Sb₂Se₃ (space group C2/m) was studied in GW (G₀W₀@r2SCAN), where its calculated band gap equals 0.89 eV. Experiment gives Sb2Se3 (orthorhombic, Pnma) a band gap of 1.2 eV (0 K, approximate).

Li₇Sn₃ (space group P2₁/m) was studied in r²SCAN, where its calculated band gap equals 0.00 eV.